Calculated properties

Compound; Space group; Method; Remark; Result
Cl₂Cs₃F; P-3m1, #164; PBEsol; doubtful; mh* (harmonic average over directions) 2.491 m₀
Ga₄InP₄Sb; Cm, #8; PET-OMAD-S (machine-learned potential); -; "Voigt–Reuss–Hill shear modulus 36.44 GPa; polycrystalline Young's modulus (Hill) 92.84 GPa; max. Γ phonon freq. (computed cell) 360.3 cm⁻¹; excess enthalpy over a mechanical mixture of Cm In₅P₄Sb and Cm Ga₅P₄Sb 6.854 meV atom⁻¹; Poisson's ratio (Hill) 0.274; estimated Vickers hardness (empirical correlation) 5.502 GPa"